{"compound": "amorphous ternary oxide containing indium and zinc in a mole ratio of 2 to 1", "system": "O atom (bonded to 2 In and 1 Zn; to 3 In and 1 Zn without the defect; 3.34 Å from the defect) at interstitial H (charge -1; as a hydroxyl; nearest metals Zn at 2.4 Å, In at 2.6 Å, In at 2.7 Å, Zn at 2.8 Å and In at 2.9 Å)", "method": "HSE06 on r2SCAN geometries", "remark": "such values missed their lab check; a learned potential made the glass; it may ionize in a larger cell; metals trap two of the electrons, and in HSE06 such forms are almost never as stable as charge +1; includes a lasting rearrangement of the glass", "nuclear quadrupole coupling constant C_Q of ¹⁷O [MHz]": 3.61}
{"compound": "a-In–Ga–Zn–O with cation ratio In:Ga:Zn = 2:3:1", "system": "O atom (bonded to 2 In and 1 Ga at 1.83 to 2.19 Å), defect-free, quenched sample 3", "method": "r²SCAN", "remark": "such values missed their lab check; a learned potential made the glass", "nuclear quadrupole coupling constant C_Q of ¹⁷O [MHz]": -2.14, "EFG tensor asymmetry": 0.89}
{"compound": "a-In–Ga–Zn–O with cation ratio In:Ga:Zn = 3:2:1", "system": "O atom (bonded to 3 In; 3.67 Å from the defect) at an O vacancy (charge +2; the missing O was bonded to 4 In; nearest metals In at 2.4 Å, In at 2.4 Å, In at 2.6 Å, In at 2.7 Å and Ga at 3.3 Å)", "method": "HSE06 on r2SCAN geometries", "remark": "such values missed their lab check; a learned potential made the glass; includes a lasting rearrangement of the glass", "nuclear quadrupole coupling constant C_Q of ¹⁷O [MHz]": 5.60}
{"compound": "amorphous ternary oxide containing indium and gallium in a mole ratio of 1 to 2", "system": "O atom (bonded to 4 Ga; 2.71 Å from the defect) at an O vacancy (charge 0; the missing O was bonded to 1 In and 2 Ga; nearest metals Ga at 1.6 Å, In at 1.7 Å, Ga at 1.9 Å, Ga at 3.0 Å and Ga at 3.4 Å)", "method": "HSE06 on r2SCAN geometries", "remark": "such values missed their lab check; a learned potential made the glass; the sign means little, as η is near 1", "nuclear quadrupole coupling constant C_Q of ¹⁷O [MHz]": -2.59}
{"compound": "amorphous ternary oxide containing indium and zinc in a mole ratio of 1 to 3", "system": "O atom (bonded to 2 In and 1 Zn at 1.93 to 2.12 Å), defect-free, quenched sample 5", "method": "r²SCAN", "remark": "such values missed their lab check; a learned potential made the glass", "nuclear quadrupole coupling constant C_Q of ¹⁷O [MHz]": 4.67, "EFG tensor asymmetry": 0.21}
{"compound": "a-In–Ga–Zn–O with cation ratio In:Ga:Zn = 2:1:3", "system": "O atom (bonded to 1 In, 1 Ga and 2 Zn; 3.85 Å from the defect) at an O vacancy holding two H (charge +2; as one H on metal and a hydroxyl; the missing O was bonded to 4 In; nearest metals In at 2.2 Å, In at 2.2 Å, In at 2.5 Å, Zn at 3.0 Å and In at 3.1 Å)", "method": "LAK on r2SCAN geometries", "remark": "such values missed their lab check; a learned potential made the glass; includes a lasting rearrangement of the glass", "nuclear quadrupole coupling constant C_Q of ¹⁷O [MHz]": -2.77}
{"compound": "amorphous Ga-Zn oxide (Ga:Zn = 1:5)", "system": "O atom (bonded to 4 Zn; 3.21 Å from the defect) at an O vacancy holding two H (charge +2; as one H on metal and a hydroxyl; the missing O was bonded to 1 Ga and 3 Zn; nearest metals Ga at 1.8 Å, Zn at 1.9 Å, Zn at 2.5 Å, Ga at 3.2 Å and Zn at 3.2 Å)", "method": "r²SCAN", "remark": "such values missed their lab check; a learned potential made the glass", "nuclear quadrupole coupling constant C_Q of ¹⁷O [MHz]": -0.97, "EFG tensor asymmetry": 0.54}
{"compound": "a-In–Ga–Zn–O with cation ratio In:Ga:Zn = 1:4:1", "system": "O atom (bonded to 2 In and 2 Ga at 1.82 to 2.22 Å), defect-free, quenched sample 3", "method": "HSE06 on r2SCAN geometries", "remark": "such values missed their lab check; a learned potential made the glass", "nuclear quadrupole coupling constant C_Q of ¹⁷O [MHz]": -2.27}
{"compound": "amorphous ternary oxide containing indium and zinc in a mole ratio of 1 to 1", "system": "O atom (bonded to 2 In and 1 Zn at 1.98 to 2.06 Å), defect-free, quenched sample 7", "method": "HSE06 on r2SCAN geometries", "remark": "such values missed their lab check; a learned potential made the glass", "nuclear quadrupole coupling constant C_Q of ¹⁷O [MHz]": 5.66}
{"compound": "a-InGaZnO4 (cooling rate 3 K/ps)", "system": "O atom (bonded to 2 Ga and 2 Zn; 3.95 Å from the defect) at an O vacancy holding one H (charge -1; as H on metal; the missing O was bonded to 1 In, 1 Ga and 1 Zn; nearest metals Ga at 1.6 Å, In at 1.9 Å, Zn at 1.9 Å, Ga at 3.2 Å and In at 3.5 Å)", "method": "HSE06 on r2SCAN geometries", "remark": "such values missed their lab check; a learned potential made the glass; metals trap two of the electrons, and in HSE06 such forms are almost never as stable as charge +1; includes a lasting rearrangement of the glass", "nuclear quadrupole coupling constant C_Q of ¹⁷O [MHz]": 1.62}
{"compound": "amorphous ternary oxide containing indium and gallium in a mole ratio of 2 to 1", "system": "O atom (neighbours Ga at 1.90 Å (which has 3 O), In at 2.19 Å (6 O), In at 2.30 Å (6 O), In at 2.34 Å (5 O); 2.59 Å from the defect) at an O vacancy holding one H (charge +1; as H on metal; the missing O was bonded to 2 In and 1 Ga; nearest metals Ga at 1.9 Å, In at 2.1 Å, In at 2.2 Å, In at 3.4 Å and In at 3.6 Å)", "method": "LAK on r2SCAN geometries", "remark": "such values missed their lab check; a learned potential made the glass", "nuclear quadrupole coupling constant C_Q of ¹⁷O [MHz]": -2.10, "EFG tensor asymmetry": 0.50}
{"compound": "amorphous ternary oxide containing indium and zinc in a mole ratio of 5 to 1", "system": "O atom (bonded to 3 In and 1 Zn; 3.07 Å from the defect) at interstitial H (charge -1; as H on metal; nearest metals In at 1.9 Å, In at 2.0 Å, In at 2.8 Å, Zn at 3.0 Å and In at 3.2 Å)", "method": "HSE06 on r2SCAN geometries", "remark": "such values missed their lab check; a learned potential made the glass; usually not the lowest form at this charge; includes a lasting rearrangement of the glass", "nuclear quadrupole coupling constant C_Q of ¹⁷O [MHz]": 4.24}
{"compound": "amorphous ternary oxide containing gallium and zinc in a mole ratio of 1 to 2", "system": "O atom (bonded to 4 Zn; 3.69 Å from the defect) at an O vacancy holding two H (charge +2; as one H on metal and a hydroxyl; the missing O was bonded to 1 Ga and 3 Zn; nearest metals Ga at 1.7 Å, Zn at 2.3 Å, Zn at 2.8 Å, Zn at 3.0 Å and Zn at 3.4 Å)", "method": "HSE06 on r2SCAN geometries", "remark": "such values missed their lab check; a learned potential made the glass", "nuclear quadrupole coupling constant C_Q of ¹⁷O [MHz]": 2.74}
{"compound": "amorphous ternary oxide containing gallium and zinc in a mole ratio of 2 to 1", "system": "O atom (bonded to 2 Ga and 1 Zn at 1.80 to 2.10 Å) (the lower in coupling of 2 such), defect-free, quenched sample 7", "method": "HSE06 on r2SCAN geometries", "remark": "such values missed their lab check; a learned potential made the glass; the sign means little, as η is near 1", "nuclear quadrupole coupling constant C_Q of ¹⁷O [MHz]": -5.04}
{"compound": "amorphous ternary oxide containing indium and zinc in a mole ratio of 1 to 5", "system": "O atom (bonded to 1 In and 3 Zn; 2.57 Å from the defect) at interstitial H (charge +1; as a hydroxyl; nearest metals Zn at 2.4 Å, Zn at 2.6 Å, Zn at 2.6 Å, Zn at 2.8 Å and Zn at 2.9 Å)", "method": "HSE06 on r2SCAN geometries", "remark": "such values missed their lab check; a learned potential made the glass; includes a lasting rearrangement of the glass", "nuclear quadrupole coupling constant C_Q of ¹⁷O [MHz]": 2.29}
{"compound": "amorphous In-Ga-Zn oxide (In:Ga:Zn = 1:3:2)", "system": "O atom (bonded to 3 Ga; 2.63 Å from the defect) at an O vacancy holding one H (charge -1; as H on metal; the missing O was bonded to 2 Ga and 1 Zn; nearest metals Ga at 1.6 Å, Zn at 1.7 Å, Ga at 1.9 Å, Ga at 2.9 Å and Zn at 3.4 Å)", "method": "HSE06 on r2SCAN geometries", "remark": "such values missed their lab check; a learned potential made the glass; it may ionize in a larger cell; metals trap two of the electrons, and in HSE06 such forms are almost never as stable as charge +1", "nuclear quadrupole coupling constant C_Q of ¹⁷O [MHz]": 5.41}
{"compound": "a-In–Ga–Zn–O with cation ratio In:Ga:Zn = 1:1:2", "system": "O atom (bonded to 2 In and 2 Zn; to 2 In and 1 Zn without the defect; 2.41 Å from the defect) at interstitial H (charge -1; as H on metal; nearest metals Ga at 1.7 Å, Zn at 2.2 Å, In at 2.2 Å, Zn at 2.8 Å and In at 3.1 Å)", "method": "HSE06 on r2SCAN geometries", "remark": "such values missed their lab check; a learned potential made the glass; usually not the lowest form at this charge", "nuclear quadrupole coupling constant C_Q of ¹⁷O [MHz]": 3.79}
{"compound": "amorphous ternary oxide containing gallium and zinc in a mole ratio of 1 to 1", "system": "O atom (bonded to 1 Ga and 3 Zn at 1.94 to 2.15 Å), defect-free, quenched sample 8", "method": "r²SCAN", "remark": "such values missed their lab check; a learned potential made the glass", "nuclear quadrupole coupling constant C_Q of ¹⁷O [MHz]": 2.42, "EFG tensor asymmetry": 0.65}
{"compound": "amorphous ternary oxide containing gallium and zinc in a mole ratio of 5 to 1", "system": "O atom (bonded to 3 Ga; 3.69 Å from the defect) at interstitial H (charge -1; as a hydroxyl; nearest metals Ga at 2.5 Å, Zn at 2.5 Å, Ga at 2.6 Å, Ga at 2.7 Å and Ga at 2.9 Å)", "method": "r²SCAN", "remark": "such values missed their lab check; a learned potential made the glass; metals trap two of the electrons", "nuclear quadrupole coupling constant C_Q of ¹⁷O [MHz]": 5.57, "EFG tensor asymmetry": 0.39}
{"compound": "a-In–Ga–Zn–O with cation ratio In:Ga:Zn = 1:3:6", "system": "O atom (bonded to 1 In and 3 Zn; 3.86 Å from the defect) at interstitial H (charge +1; as a hydroxyl; nearest metals Zn at 2.3 Å, Zn at 2.4 Å, Zn at 2.5 Å, Ga at 2.8 Å and Zn at 2.8 Å)", "method": "LAK on r2SCAN geometries", "remark": "such values missed their lab check; a learned potential made the glass", "nuclear quadrupole coupling constant C_Q of ¹⁷O [MHz]": -1.58}
{"compound": "a-In–Ga–Zn–O with cation ratio In:Ga:Zn = 2:1:2", "system": "O atom (bonded to 2 In, 1 Ga and 1 Zn; 3.23 Å from the defect) at interstitial H (charge +1; as a hydroxyl; nearest metals Zn at 2.5 Å, Zn at 2.6 Å, In at 2.8 Å, In at 2.8 Å and In at 3.2 Å)", "method": "r²SCAN", "remark": "such values missed their lab check; a learned potential made the glass; includes a lasting rearrangement of the glass", "nuclear quadrupole coupling constant C_Q of ¹⁷O [MHz]": -3.39, "EFG tensor asymmetry": 0.43}
{"compound": "amorphous In-Ga-Zn oxide (In:Ga:Zn = 1:2:1)", "system": "O atom (bonded to 2 In, 1 Ga and 1 Zn; 3.03 Å from the defect) at interstitial H (charge -1; as a hydroxyl; nearest metals Ga at 2.5 Å, Ga at 2.5 Å, Ga at 2.8 Å, In at 2.8 Å and In at 3.0 Å)", "method": "LAK on r2SCAN geometries", "remark": "such values missed their lab check; a learned potential made the glass; it may ionize in a larger cell; metals trap two of the electrons, and in HSE06 such forms are almost never as stable as charge +1; includes a lasting rearrangement of the glass", "nuclear quadrupole coupling constant C_Q of ¹⁷O [MHz]": -1.71}
{"compound": "a-In–Ga–Zn–O with cation ratio In:Ga:Zn = 1:1:4", "system": "O atom (bonded to 1 In, 1 Ga and 2 Zn; 3.67 Å from the defect) at an O vacancy holding one H (charge +1; as H on metal; the missing O was bonded to 1 Ga and 2 Zn; nearest metals Ga at 1.8 Å, Zn at 2.1 Å, Zn at 2.8 Å, Zn at 3.2 Å and Zn at 3.3 Å)", "method": "HSE06 on r2SCAN geometries", "remark": "such values missed their lab check; a learned potential made the glass", "nuclear quadrupole coupling constant C_Q of ¹⁷O [MHz]": 3.07}
{"compound": "a-In–Ga–Zn–O with cation ratio In:Ga:Zn = 5:1:6", "system": "O atom (bonded to 2 In and 1 Ga; 1.80 Å from the defect) at interstitial H (charge +1; as a hydroxyl; nearest metals Ga at 2.4 Å, In at 2.6 Å, Zn at 2.9 Å, In at 3.1 Å and In at 3.2 Å)", "method": "LAK on r2SCAN geometries", "remark": "such values missed their lab check; a learned potential made the glass", "nuclear quadrupole coupling constant C_Q of ¹⁷O [MHz]": 3.71}